Task: estimate the PBE0-D3(BJ) result for the gas-phase reaction AlEt → Al + Et (remark: not checked against measurements).
Answer: bond dissociation enthalpy at 298 K 260.4 kJ/mol and reaction entropy at 298 K and 1 bar 131 J/(mol K)

Task: estimate the RPBE + harmonic transition-state theory result for hydrogen interstitial migration in cobalt (#194) (ferromagnetic, no tunneling, in the fastest direction, nearly isotropic, under 1 bar of H2, as if the solution stayed dilute and no compound formed) (remark: this method missed its lab check on activation energies).
Answer: log10 of the permeability in atoms/(m s) (100 °C) 9.0, log10 of the permeability in atoms/(m s) (400 °C) 13.7 and log10 of the permeability in atoms/(m s) (800 °C) 15.8

Task: estimate the RPBE result for a missing nickel atom in nickel disilicide (#225) (remark: the same calculation in r2SCAN missed its lab check on diffusion in compounds; which defect holds an off-stoichiometry is unsure).
Answer: activation energy of diffusion, formation plus migration (stoichiometric crystal at 300 °C) 2.64 eV

Q: What does r²SCAN+rVV10 give for pyrrole adsorbed on Ir(111), with a quarter layer of O in fcc hollows (2×2) (coverage 0.98 per nm², intact) (remark: not checked against measurements; a bond of the surface opens)?
A: The adsorption energy (negative if bound) is -2.23 eV.